Simulation summary

At the PBEsol level, SrSc2ZrO6 in R32, #155 shows a heat of formation of -3.31 eV/atom.
According to PBEsol, Ta2NbN3 in P-62c, #190 has a heat of formation of -1.34 eV/atom.